compound  symmetry  system  functional  result
Sn2MgBaO6  P4/mmm  -  HSE06 hybrid DFT  calculated minimum direct band gap 3.84 eV
Cr2V2C3  Cmcm  double counting: fixed, bands: r2scan, kelvin: 600  r2SCAN+DMFT at 600 K with a fixed double counting, paramagnetic  DMFT gap in the paramagnetic phase 0.0 eV; DMFT mass enhancement 1.27; Sommerfeld coefficient γ per formula unit from DMFT 13.1 mJ/(mol K²); largest dynamically screened local magnetic moment along a single axis in the paramagnetic phase (DMFT) 0.25 μ_B; largest instantaneous local magnetic moment along one axis from DMFT 1.92 μ_B
Cu2Al6O17B4  Cm  -  r2SCAN meta-GGA  incompressibility 134 GPa
CrS  P63/mmc  -  r2SCAN meta-GGA  incompressibility 89 GPa